Computed values

With PBEsol on r²SCAN+rVV10 geometries, we obtain for a free-standing (111) film of 5 cation layers cut from non-polar orthorhombic (Pbcn) ZrO2 (indexed on a 5.0 × 5.6 × 5.2 Å cell, in-plane lattice relaxed, with areas as cut, bare) (remark: not checked against measurements) an energy of the parent bulk crystal relative to the bulk monoclinic (P21/c) phase of 159.5 meV per cation.